Calculated properties

Q: What does r²SCAN on r²SCAN+rVV10 geometries give for a surface O atom (bonded to Hf, and to Ti of the adsorbate; 0.1 Å below the adsorbate-free surface's top heavy atom) beside the adsorbed product of the step O-H* + Ti(OiPr)4 → O-Ti(OiPr)3* + iPrOH on OH-terminated amorphous HfO₂ (6.7 OH nm⁻²) (0.84 nm⁻² coverage) (remark: one small patch, and a learned potential made the glass; the product may have lower forms)?
A: The net Bader charge of the oxygen atom in the ground state is -1.13 e and the final-state partial charge on O from Bader analysis, including the charge of the core hole is -0.70 e.

Task: estimate the r²SCAN with a full core hole result for an O atom (of a hydroxyl; neighbours In at 2.23 Å (which has 6 O), In at 2.26 Å (5 O), In at 2.28 Å (5 O); H at 0.984 Å; 0.98 Å from the defect) at interstitial H (charge +1; as a hydroxyl; nearest metals In at 2.4 Å, In at 2.6 Å, Zn at 2.8 Å, In at 2.8 Å and In at 2.8 Å) in amorphous In-Zn mixed oxide with a molar In-to-Zn ratio of 5:1 (remark: such values missed their lab check; a learned potential made the glass).
Answer: O K-edge onset energy relative to that of the same atom in the defect-free cell 2.17 eV and O K-edge NEXAFS centroid shift referenced to the same atom without the defect 1.02 eV

Task: estimate the RPBE on r²SCAN+rVV10 geometries result for single Pb atom on unsupported 1H-phase WS₂ monolayer with one substitutional O at an upper-face S site (remark: not checked against measurements; assumes that the spin changes freely).
Answer: top-to-bottom penetration barrier (Eb) from the as-landed adsorbed state 8.67 eV and permeation barrier through the sheet from the lower side, relative to the adsorption site where the atom lands 8.78 eV

Task: estimate the r2SCAN result for Bi migration by the vacancy mechanism in TiN [Fm-3m] (on Ti's site, paired with a vacancy of Ti) (remark: this method missed its lab check).
Answer: activation energy of diffusion at a fixed vacancy concentration 3.11 eV

Task: estimate the r²SCAN+rVV10 result for Zn-Ti codoped zincblende Al₀.₆₇Sc₀.₃₃N with 2.08% and 2.08% of the cations replaced, respectively (unstressed, disorder represented by a single Al₃₀Sc₁₆TiZnN₄₈ quasirandom cell).
Answer: effective number of nearest neighbors of Al 4.0, average first-shell bond length of Al 1.910 angstrom, effective number of nearest neighbors of Sc 4.0, average first-shell bond length of Sc 2.073 angstrom, effective number of nearest neighbors of Zn 4.0 and average first-shell bond length of Zn 2.048 angstrom

Q: What does PBEsol ΔSCF on r²SCAN+rVV10 geometries give for a Mo atom (in F4Mo; bonded to 4 F, and to Al of the surface) of reacted MoF6 (split into F4Mo (on Al) and 2 × F (on Al)) on clean (111) surface of aluminum (0.91 nm⁻² coverage) (remark: not checked against measurements; other products may be lower; less sure for a transition metal in a compound)?
A: The XPS chemical shift of Mo 3d5/2 vs. Mo bonded to 6 F in MoF₆(g) (adsorbate-free surface work function added) is -10.41 eV.

Q: What does HSE06 give for Ir on Ti's site in tetragonal SrTiO3 [I4/mcm] (charge +1, spin 1, about C1 symmetry) (remark: some of the distortion may be the host's own)?
A: The combined contribution of all iridium atoms to the net spin magnetisation is 1.17 electrons, the combined contribution of all oxygen atoms to the net spin magnetisation is 0.82 electrons, the combined contribution of all strontium atoms to the net spin magnetisation is 0.01 electrons and the combined contribution of all titanium atoms to the net spin magnetisation is 0.00 electrons.

Q: What does LDA on r²SCAN+rVV10 geometries give for a (0001)-cut slab of B4 (wurtzite, P63mc) ZnO with 7 cationic layers and vacuum on both sides (2×2 cell of 36 Å², terminated by 2 OH⁻ (positive face) and 2 H⁺ (negative face), with 1 Zn replaced by Be in the surface cation layer at the positive face) (remark: not checked against measurements)?
A: The solution energy (taking up wurtzite BeO and giving off wurtzite ZnO) is 0.714 eV per Be.

Q: What does HSE06 on r²SCAN geometries give for substitutional P on the Si site at the C core of the vacancy Frank partial in SiC (carborundum) [P6₃mc, hexagonal] (4H polytype, b = 1/4[0001], line direction ⟨11-20⟩, fault plane (0001), lowest-energy core found, one defect every 12.3 Å along the line) (remark: the same calculation in r2SCAN missed its lab check in Si)?
A: The Eb to the dislocation (q = +1, Eb > 0 attractive) is 0.62 eV.

Q: What does LC-ωPBE-D3(BJ)/SMD//B3LYP-D4 give for the aqueous cleavage of the Zr-O bond of Zr(OH)F2-OZr(OH)3 (a cluster model of ZrO2) by HCl (3 further explicit waters, etchant at 1 mol/L, its parts already together, an alternative to the lowest path found, a path on which the metal first binds the new group) (remark: this method missed its lab check; the metal has fewer neighbors than in many solids, so may react far more easily than its film; the metal may hold too few waters; ωB97M-V's barriers on metals are below measured ones; forms with a further bridge, which can be much lower, were left out)?
A: The Gibbs free energy of activation ΔG‡ at 25 °C for the greatest climb from the reactants or any previously reached minimum is 66.8 kJ/mol.

Task: estimate the HSE06 on r²SCAN geometries result for a Zn atom (neighbours O at 1.90, 1.90 and 1.91 Å; nearest metal Zn at 2.74 Å; 2.08 Å from the defect) at an O vacancy (charge +2; the missing O was bonded to 4 Zn; nearest metals Zn at 2.0 Å, Zn at 2.1 Å, Zn at 2.3 Å, Zn at 2.5 Å and Zn at 3.3 Å) in amorphous In-Zn mixed oxide with a molar In-to-Zn ratio of 1:5 (remark: such values missed their lab check; a learned potential made the glass; includes a lasting rearrangement of the glass).
Answer: C_Q(⁶⁷Zn) 52.8 MHz and quadrupolar asymmetry 0.07

Task: estimate the PBEsol on r²SCAN+rVV10 geometries result for a freestanding (101)-oriented monoclinic ZrO₂ (P21/c) thin film with a thickness of 8 cation layers (H₂O coverage of 3 per 42 Å² on each side) (remark: the same calculation in r2SCAN+rVV10 missed its lab check).
Answer: surface energy γ (mean of both faces, relative to the crystal and free H2O at 0 K) -0.04 J/m2 and [E(slab + n H₂O) − E(bare slab) − n E(H₂O)]/n -1.422 eV

Q: What does r2SCAN give for an In atom (bonded to 5 O; 3.46 Å from the defect) at interstitial H (charge -1; as H on metal; nearest metals Zn at 1.6 Å, In at 2.4 Å, Ga at 2.9 Å, In at 3.0 Å and In at 3.0 Å) in amorphous multicomponent oxide with In, Ga and Zn cations in a mole ratio of 4:1:1 (remark: not checked against measurements; a learned potential made the glass; usually not the lowest form at this charge; without the cell's charged background, about 0.2 eV higher per unit of positive charge; with the core hole its sign may differ)?
A: The initial-state indium 1s core-electron binding energy minus its mean value in the film without defects is 0.27 eV and the change in the atom's initial-state In 1s binding energy on introducing the defect is -0.39 eV.

Q: What does harmonic transition-state theory on r²SCAN+rVV10//rev-vdW-DF2 give for the reaction Ir(MeCp)(chd)* → Ir(cyclo[CH2CHCHCHCHCH])(MeCp)* + H* on Ir(211) precovered with 7.7 NH per nm² (1.82 nm² cell, chd: 1,3-cyclohexadiene) (remark: the same calculation in rev-vdW-DF2 missed its lab check on clean surfaces' barriers; an adsorbate's ring lies on the surface, and has nearly left its metal; the barrier may be far too high, as the path may not begin at the reactant's lowest pose; the barrier may be too low, as DFT didn't follow the whole path; DFT didn't follow the whole path; may be too fast, as any rise to the separated fragments isn't counted)?
A: The decadic logarithm of the forward rate coefficient in s⁻¹ at 200 °C is -3.6, the decadic logarithm of the forward rate coefficient in s⁻¹ at 300 °C is -0.6 and the decadic logarithm of the forward rate coefficient in s⁻¹ at 400 °C is 1.6.

Q: What does PBEsol on r²SCAN geometries give for an excess W atom in non-crystalline Ru₅₀Ti₅₀ (inserted into the largest voids, then relaxed, average over sites) (remark: the same calculation in r2SCAN missed its lab check; a learned potential made the glass; single hops understate the barrier to diffusion)?
A: The minimum single-hop barrier is 1.09 eV.

Task: estimate the G0W0@ωB97X-D3(BJ)//ωB97X-D3(BJ) result for gaseous MoOI2 (name: diiodooxomolybdenum) (remark: not checked against measurements).
Answer: vertical ionization energy from occupied level 7 (counted from the HOMO, degenerate levels as one) 11.0 eV, vertical ionization energy from occupied level 8 (counted from the HOMO, degenerate levels as one) 11.5 eV, vertical ionization energy from occupied level 9 (counted from the HOMO, degenerate levels as one) 11.9 eV, vertical ionization energy from occupied level 10 (counted from the HOMO, degenerate levels as one) 12.2 eV, vertical ionization energy from occupied level 11 (counted from the HOMO, degenerate levels as one) 14.4 eV and vertical ionization energy from occupied level 12 (counted from the HOMO, degenerate levels as one) 14.5 eV

Task: estimate the r²SCAN+rVV10 result for the etch step *Al + *NH + HF(g) + HF(g) → *Al-F + *NH-H + HF(g) (HF splitting its H-F bond over Al and NH, with a second HF as the proton's relay) on AlN(10-10), with one NH2 on each top Al and one H on each top N (0.93 nm² cell) (remark: other bonds change too; the saddle covers only a later part of the step; charges from the smooth valence density).
Answer: net atomic charge of the reacting Al in the TS from Bader analysis 2.43 e and net atomic charge of the reacting N in the TS from Bader analysis -2.04 e

Task: estimate the DD-RSH-CAM result for a cobalt substitutional on aluminum in ordered In₀.₂₅Al₀.₇₅As [P4̄3m, cubic] (ordered alloy) (remark: may be too deep; less sure for a partly filled d or f shell; this method missed its lab check).
Answer: ε(-/0) − Ev 0.25 eV and Ec − ε(-/0) 2.01 eV

Q: What does DD-r²SCAN give for a pair made of a molybdenum substitutional on indium and the indium vacancy in c-diindium trioxide (on In bonded to 6 O at 2.19 Å on average and In bonded to 6 O at 2.19 Å on average, magnetization 0 μB per cell at charge +2 and 1 μB per cell at charge +1, not the lowest-energy form at charge +1) (remark: one charge is never the lowest (negative U); the host also self-traps holes; such values missed their lab check)?
A: The emission FWHM at 0 K for hole capture in charge state +1 is 0.45 eV.

Task: estimate the HSE06 ΔSCF on HSE06+D3(BJ) geometries result for a Hf atom (bonded to 6 O at 2.05 to 2.23 Å; 2.4 Å from the defect's centre; 5.6 Å into the amorphous HfO2 from the interface) at an O vacancy (charge +2; 6.2 Å into the amorphous HfO2 from the interface) in a stack of single-layer WS₂ with an amorphous HfO₂ overlayer (remark: atoms' shifts narrowly missed their lab check; one small model of the interface; includes a wider rearrangement of the stack; the frozen core made Hf's shifts 21% too large in test molecules).
Answer: ΔEB(Hf 4f) referenced to the average line position inside the a-HfO₂ layer without the defect 1.00 eV

Q: What does DD-PBE0 on HSE06 geometries give for Mg on Hf's site next to Ta on Hf's site in HfZrO4 [Pc] (polar orthorhombic phase, Hf and Zr in alternate (001) planes, charge 0, spin 1/2, about C1 symmetry, nucleus: Hf with 7 O at 2.02 to 2.27 Å, 2.27 Å from the atom with the most spin) (remark: the isotropic part lacks core polarization)?
A: The A_iso(¹⁷⁷Hf) is -14.9 MHz and the ¹⁷⁷Hf dipolar HFC A_dip (A∥ = A_iso + 2A_dip) is -0.78 MHz.

Q: What does RPBE//rev-vdW-DF2 give for the reaction HF* + O* → OH* + F* on Al/Cu-terminated θ-CuAl2(101)?
A: The transition-state energy relative to the separately adsorbed reactants is 0.11 eV.

Task: estimate the optB88-vdW//rev-vdW-DF2 result for the reaction CCHCHCHO* + O* → CCHCHCO* + OH* on Pt(111) (remark: not checked against measurements).
Answer: surface reaction energy ΔE, each adsorbate in its own cell -0.54 eV

Q: What does HSE06-D3(BJ)//r²SCAN+rVV10 give for the etch step (*Ge)GeCl3 → *GeCl + GeCl2(g) (GeCl2 leaving) on H-covered Ge(111) with one adatom bound to each topmost Ge (A_cell = 1.25 nm²) (remark: r2SCAN+rVV10 missed its lab check on barriers)?
A: The kinetic barrier is 1.23 eV, the backward activation energy Ea,b (adsorbed products as reference) is 0.63 eV and the overall energy barrier (largest increase from any state to a subsequent one, including desorption) is 1.28 eV.